reconstructed hydroxylated (0001) surface of hexagonal La₂O₃, carrying OH groups, following adsorption of 6.7 HF per nm², 1.20 nm² cell by r2SCAN+rVV10 (remark: a rebuilt layer, which a real surface needn't reach) => ΔV_vac relative to the unmodified surface, referenced to the bulk-like potential in the slab interior 1.27 eV
clean wurtzite ZnO(101̄0), C atom (in CH3O; bonded to 3 H and O) of the adsorbed product of the step MeOH → OMe* + H* (MeOH dissociates at a bond to H), coverage 0.75 per nm² by PBEsol ΔSCF on r2SCAN+rVV10 geometries (remark: the product may have lower forms) => BE(C 1s) relative to E_vac of the surface prior to adsorption (single-line experimental calibration) 290.79 eV
reaction H2* → 2 H* on Al-terminated RuAl(100) precovered with 7.4 CH3 per nm², 1.07 nm² cell by r2SCAN+rVV10//rev-vdW-DF2 (remark: the same calculation in rev-vdW-DF2 missed its lab check on clean surfaces' barriers) => reverse activation barrier from the separately adsorbed products 1.94 eV, E_TS relative to the gas-phase reactant 0.88 eV, change in transition-state energy from the clean surface, with both energies relative to the gas 0.08 eV
BCl₃ adsorbate on a clean IrO₂(110) substrate, coverage 0.83 per nm², reacted: split into BCl2 (on Ir and O) and Cl (on Ir), 1 B-Cl bond opened by rev-vdW-DF2 (remark: the same calculation in r2SCAN+rVV10 missed its lab check; the thin slab distorts; other products may be lower) => reactive chemisorption energy, gas-phase reference (negative = exothermic) -3.49 eV
SiO₂ film on Si₃N₄, Si atom (bonded to 4 N at 1.71 to 1.84 Å; 3.1 Å from the defect's centre; 6.9 Å into the amorphous Si3N4 from the other interface) at an N vacancy (charge -2; spin moment 1 μB; 4.6 Å into the amorphous Si3N4 from the interface) in a stack by PBEsol ΔSCF on HSE06 geometries (remark: atoms' shifts narrowly missed their lab check; one small model of the interface; the mean of any spin-split line; atoms move off their sites; the frozen core made Si's shifts 12% too large in test molecules) => Si 2p CLS vs. the same atom with the defect absent -1.25 eV
MoCp2Cl2 adsorbed on Mo(110) precovered with 11.4 O per nm², 1.75 nm² cell by optB88-vdW//rev-vdW-DF2 (remark: the same calculation in rev-vdW-DF2 missed its lab check on clean surfaces; an adsorbed state may be short-lived; it may split as it lands; the layer has a lower arrangement that the search missed; it binds differently on the clean surface) => E_ads − E_ads(clean surface), positive if weaker 0.24 eV
amorphous indium gallium zinc oxide with an atomic ratio of In:Ga:Zn = 2:3:1, Ga atom (with a share of the trapped electrons; neighbours O at 1.93, 1.97, 2.04 and 2.25 Å; nearest metal Ga at 2.38 Å; 4.48 Å from the defect) at interstitial H (charge -1; as a hydroxyl; nearest metals Ga at 2.1 Å, Ga at 2.3 Å, In at 2.4 Å, Zn at 2.7 Å and Zn at 3.2 Å) by LAK on r2SCAN geometries (remark: such values missed their lab check; a learned potential made the glass; the structure isn't a minimum in HSE06; metals trap two of the electrons, and in HSE06 such forms are almost never as stable as charge +1) => ⁷¹Ga quadrupole coupling C_Q (eQV_zz/h) -14.5 MHz, electric field gradient asymmetry parameter 0.80
rutile titania, oxygen vacancy, charge 0, spin 1, about C1 symmetry, nucleus: O with 3 Ti at 1.88 to 1.98 Å, 8.35 Å from the atom with the most spin by r2SCAN on HSE06 geometries => spin-up minus spin-down electron count in the atom's Voronoi cell 0.013 electrons